Simulation summary

Calculations on Co on the Cu site (Co_Cu) (site 3 of 3) in eta2-CuAl (on 1 of 15 sublattice sites) with MACE-MPA-0 (machine-learned potential) yield a ΔE_sub of -0.77 eV.
Calculations on a Co4Rh(110) slab in #87 (11.9 Å thin film) with PBEsol yield a surface formation energy of 2.91 J/m2.